Computed values

FePPdPt4 (space group P4/mmm) was studied in DFT-PBEsol, where its formation enthalpy equals -0.3 eV per atom.

Within SCAN+rVV10, Al3Ga4P3Sb4 (space group R3m) (remark: doubtful: it includes the strain energy of another functional's geometry) is found to have a formation enthalpy of -0.2 eV per atom.

Hf2CrPt (space group P4/mmm) was studied in DFT-r2SCAN, where its formation enthalpy equals -0.5 eV per atom.

C18H12AuS12 (space group P-1) was studied in SOGGA (remark: doubtful: it includes the strain energy of another functional's geometry), where its formation enthalpy equals 0.1 eV per atom.

SrYF5 (space group Immm) was studied in DFT-r2SCAN, where its formation enthalpy equals -4.3 eV per atom.

Within DFT (LDA), Ag2HgPd4 (space group Immm) (remark: doubtful: it includes the strain energy of another functional's geometry) is found to have a formation enthalpy of -0.2 eV per atom.

Au3BaMg2 (space group P4/mmm) was studied in r²SCAN+rVV10, where its formation enthalpy equals -0.6 eV per atom.

double perovskite CoLa2O6Pt (ferromagnetic) was studied in DFT-r2SCAN (remark: doubtful: it includes the strain energy of another functional's geometry), where its formation enthalpy equals -2.4 eV per atom.

Within DFT-PBEsol, Al2Co2CuTi (space group Amm2) is found to have a formation enthalpy of -0.5 eV per atom.

Within PET-OMAD-S (machine-learned potential), Ge3Mg4N8Si (space group P-4) is found to have a formation enthalpy of -0.8 eV per atom.

O5Sr2Ti2 (space group Pmmm) was studied in DFT (LDA) (remark: doubtful: it includes the strain energy of another functional's geometry), where its formation enthalpy equals -3.4 eV per atom.

ordered Ta0.4Nb0.6 (space group I4/mmm) was studied in DFT-PBEsol, where its formation enthalpy equals 0.0 eV per atom.